First-principles data

formula	space group	system	method	remark	result
(11-20)-oriented RbNbCl6 surface	#166	d_slab = 14.4 Å	hybrid DFT (HSE06)	-	average nearest-neighbour interatomic distance 2.492 Å; slab thickness d between the centres of the outermost atoms 13.33 Å; minimum distance between any two atoms 2.330 Å
InCrO2	#166	-	DFT (r2SCAN)	-	unit-cell parameter a 3.000 Å; unit-cell edge length c 19.50 Å; theoretical density 6.519 g/cm^3; average nearest-neighbour interatomic distance 2.062 Å; minimum distance between any two atoms 1.999 Å
InSbO2	#166	-	HSEsol	-	computed bandgap 0.00 eV
LuPtAl	#62	Hf atom occupying a Lu lattice site, 1 out of 8	hybrid DFT (HSE06)	-	substitution energy E_sub 0.63 eV
Hf3N2	R-3c	(10-11) surface, 4.6 Å film	SevenNet-l3i5 (machine-learned potential)	-	surface energy 1.41 J m⁻²
tetragonal spinel ZnV2O4	-	Cd atom occupying a Zn lattice site, 1 out of 4	DFT (r2SCAN)	not the ground state	unit-cell parameter a 5.998 Å; unit-cell edge length c 8.391 Å; average distance from the impurity site to the 4 nearest atoms 2.129 Å; change in cell volume per atom 2.740 %
Cd2HgTe3	#156	-	hybrid DFT (HSE06)	-	computed largest energy gap near the Fermi level 0.772 eV; computed energy gap between occupied and unoccupied states 0.772 eV
TiZn6	#166	neutral Zn-site vacancy (next to 1 Ti and 10 Zn), simulation box of 28 atoms	DFT (LDA)	-	electronic DOS in a window of about ±0.4 eV centered on the Fermi energy 0.435 states/eV per atom
Cr2Ga2Se3S3	#8	-	PBEsol+DMFT	-	largest persistent d-electron local moment in the paramagnet 3.189 μ_B; highest instantaneous on-site magnetic moment of the d electrons 3.393 μ_B
TaVO5	#26	neutral Ta-site vacancy, simulation box of 28 atoms	DFT (r2SCAN)	-	net spin magnetic moment per cell 5.002 μ_B; highest spin magnetic moment among all atomic sites 1.089 μ_B
(010)-oriented HgTl2SnI4 surface	#12	d_slab = 9.3 Å	HSE12s	-	E_vac − E_VBM 5.91 eV
LaPdAuSn2	P21/m	(010) surface, 6.9 Å film	DFT (r2SCAN)	-	average nearest-neighbour interatomic distance 2.783 Å; slab thickness d between the centres of the outermost atoms 5.190 Å; minimum distance between any two atoms 2.596 Å
(10-10)-oriented RuAl6Si2 surface	#189	d_slab = 5.8 Å	HISS	-	workfunction 3.99 eV
Y3Si	-	slab model of the (010) surface, thickness ≈ 14 Å	BEEF-vdW	-	workfunction 3.10 eV
CaPtGa	P-6m2	(11-20) surface, 10.7 Å film	r²SCAN+SOC	doubtful: it includes the strain energy of another functional's geometry	surface energy 1.14 J m⁻²
Mg2Sc2Cu	I4/mmm	(110) surface, 9.2 Å film	DFT-PBEsol	-	workfunction 3.51 eV